Calculations on ScNiIr in Imma with DFT (r2SCAN) yield a mass per unit volume of 10.98 g/cm³, an energy above the convex hull of competing phases of 20 meV atom⁻¹, an E_coh of 6.00 eV/atom and a density of states at the Fermi energy of 0.88 per eV per atom.
With r2SCAN+U, we obtain for Ac2MnPdO6 in Fm-3m an E(lowest non-FM order) − E(FM) of -95 meV per magnetic atom.
Calculations on zinc tetrafluoroberyllate in I-4 with r2SCAN+rVV10 yield an enthalpy of formation of -2.95 eV/atom.
With DFT (r2SCAN), we obtain for CaY2H4 in P-3m1 a volume per atom of 15.7 Å³/atom.